Si3Ge (P-4m2) with O on 6.25% of the Ge sites (7.5×10²⁰ cm⁻³), ordered alloy, periodic array of neutral dopants, at the undoped r2SCAN lattice, site symmetry mm2, no spin-orbit coupling by HSE06 on r2SCAN geometries (remark: not checked against measurements) => E_c(0.33 of Γ→Z) − E_CBM in the undoped host 0.179 eV, doping-induced change in the energy of the electron valley at 0.33 along the Γ→Z line above the conduction band edge -0.232 eV
tellurium-doped Si₃Ge (P-4m2) containing 2.5×10²⁰ cm⁻³ of substitutional Te_Si (0.694% of that sublattice), ordered alloy, charge-neutral dopants repeated periodically, Si_2Ge_2-coordinated site, cell at the pristine-host r2SCAN lattice, site symmetry mm2 (C2v), spin-orbit omitted by TASK on r2SCAN geometries (remark: not checked against measurements; another form is close in energy, and other methods may prefer it; its carriers are neither clearly free nor bound) => E_c(0.33 of Γ→Z) − E_CBM in the undoped host 0.254 eV, doping-induced change in the energy of the electron valley at 0.33 along the Γ→Z line above the conduction band edge 0.049 eV
tellurium-doped Si₃Ge (P-4m2) containing 1.9×10²⁰ cm⁻³ of substitutional Te_Si (0.521% of that sublattice), ordered alloy, charge-neutral dopants repeated periodically, Si_2Ge_2-coordinated site, cell at the pristine-host r2SCAN lattice, site symmetry mm2 (C2v), spin-orbit omitted by TASK on r2SCAN geometries (remark: not checked against measurements; another form is close in energy, and other methods may prefer it; its carriers are neither clearly free nor bound) => E_c(0.33 of Γ→Z) − E_CBM in the undoped host 0.254 eV